Computed values

When F on O's site next to a vacancy of Y in cubic Y2O3 (Ia-3) (charge -2, on the Y site with 6 O at 2.28 Å) is calculated with r²SCAN (remark: such values missed their lab check, which had only other elements), the initial-state Y 3d core-level shift ΔEB with respect to the perfect crystal for the atom at 2.7 Å from the defect centre is -0.32 eV, the initial-state Y 3d core-level shift ΔEB with respect to the perfect crystal for the atom at 2.8 Å from the defect centre is -0.47 eV, the initial-state Y 3d core-level shift ΔEB with respect to the perfect crystal for the atom at 3.0 Å from the defect centre is -0.18 eV, the initial-state Y 3d core-level shift ΔEB with respect to the perfect crystal for the atom at 3.6 Å from the defect centre is -0.78 eV, the initial-state Y 3d core-level shift ΔEB with respect to the perfect crystal for the atom at 3.8 Å from the defect centre is -0.79 eV and the initial-state contribution to the Y 3d XPS binding-energy shift from the pristine crystal, averaged over 2 atoms 4.5 Å from the defect centre is -0.82 eV.